Simulation summary

| formula | symmetry | case | method | remark | result |
|---|---|---|---|---|---|
| amorphous Si3N4 with 4.3 NH2 and 4.3 NH per nm², carrying the product of Mo(C6H6)2 → Mo(C6H6)* + C6H6 | - | H2 adsorbed, simulation cell cross-section 1.16 nm² | r2SCAN+rVV10 | not checked against measurements; includes a rearrangement of the surface; one patch of a glass that a learned potential made; the adsorbed molecule has a nearly broken bond; the precursor's own reaction is doubtful; the slab has a lower form | molecular E_ads, negative for exothermic adsorption -0.18 eV |
| gaseous GeH3(CF3) | - | name: (trifluoromethyl)germane | PBE0-D3(BJ)//ωB97X-D3(BJ) | not checked against measurements | ionisation energy (vertical) 11.70 eV; adiabatic ionization potential 10.28 eV |
| benzaldehyde adsorbed on bare RuO2(110) | - | coverage 0.85 per nm², intact | vdW-DF2 | - | shortest bond length between an O atom of the adsorbate and an Ru atom of the surface 2.22 Å |
| LaPd | #63 | - | PBEsol + Boltzmann transport | the same calculation in r2SCAN missed its lab check | ρa(373 K), phonon-limited 26.8 μΩ·cm; electrical resistivity due to phonon scattering at 373 K, current along b 33.5 μΩ·cm; ρc(373 K), phonon-limited 20.1 μΩ·cm; orientationally averaged phonon-limited resistivity at 373 K 25.7 μΩ·cm |
| a-In–Ga–Zn–O with cation ratio In:Ga:Zn = 1:1:2 | - | O atom (bonded to 1 In and 3 Zn; 2.95 Å from the defect) at an O vacancy (charge +2; the missing O was bonded to 2 In and 2 Zn; nearest metals Zn at 2.1 Å, In at 2.1 Å, In at 2.5 Å, Zn at 2.7 Å and Zn at 3.3 Å) | HSE06 on r2SCAN geometries | such values missed their lab check; a learned potential made the glass | C_Q(¹⁷O) -3.65 MHz |
| the gas-phase protolysis Ir(EtCp)(cod) + HCOOH → Ir(HCOO)(cod) + EtCpH | - | EtCpH: 1-ethylcyclopentadiene, cod: 1,5-cyclooctadiene | transition-state theory with Eckart tunneling on ωB97M-V//ωB97X-D3(BJ) | this method missed its lab check on rates | log10 of the ratio of reaction rate to collision rate at 100 °C in the high-pressure limit -21.4; log10 of the ratio of reaction rate to collision rate at 200 °C in the high-pressure limit -18.2; log10 of the ratio of reaction rate to collision rate at 300 °C in the high-pressure limit -16.1; log10 of the ratio of reaction rate to collision rate at 400 °C in the high-pressure limit -14.5 |
| imidazole adsorbed on W(110), with half a layer of O in threefold hollows (2×1) | - | coverage 0.88 per nm², reacted: split into C3H3N2 (on W) and H (on W), 1 C-H bond opened | vdW-DF2 | not checked against measurements; other products may be lower | reactive adsorption energy from the gas (negative if exothermic) -1.35 eV |
| a-In–Ga–Zn–O with cation ratio In:Ga:Zn = 1:3:2 | - | O atom (neighbours Ga at 1.83 Å (which has 4 O), Ga at 1.89 Å (3 O), Ga at 1.91 Å (5 O); 2.71 Å from the defect) at an O vacancy holding one H (charge 0; as H on metal; the missing O was bonded to 3 Ga; nearest metals Ga at 1.7 Å, Ga at 2.0 Å, Ga at 2.1 Å, Ga at 3.4 Å and Ga at 3.6 Å) | HSE06 on r2SCAN geometries | a learned potential made the glass; this form is never the stable one in HSE06 | site-projected s spin magnetisation (PAW sphere) 0.005 electrons; p-projected spin density integrated over the atomic PAW sphere 0.033 electrons |